{"formula": "amorphous InGaZnO4 with a low mass density of 5.24 g cm⁻³", "case": "O atom (bonded to 1 Ga and 2 Zn; 3.40 Å from the defect) at an O vacancy holding one H (charge -1; as H on metal; the missing O was bonded to 2 Ga and 2 Zn; nearest metals Ga at 1.8 Å, Zn at 2.5 Å, Ga at 2.9 Å, In at 3.3 Å and Zn at 3.5 Å)", "xc": "HSE06 on r²SCAN geometries", "remark": "such values missed their lab check; a learned potential made the glass; it may ionize in a larger cell; metals trap two of the electrons, and in HSE06 such forms are almost never as stable as charge +1; includes a lasting rearrangement of the glass; the sign means little, as η is near 1", "quadrupole coupling C_Q of ¹⁷O [MHz]": -3.44}
{"formula": "a-In–Ga–Zn–O with cation ratio In:Ga:Zn = 10:1:1", "case": "O atom (bonded to 3 In and 1 Zn at 1.93 to 2.21 Å), melt-quench model no. 2, without defects", "xc": "HSE06 on r²SCAN geometries", "remark": "such values missed their lab check; a learned potential made the glass", "quadrupole coupling C_Q of ¹⁷O [MHz]": -2.23}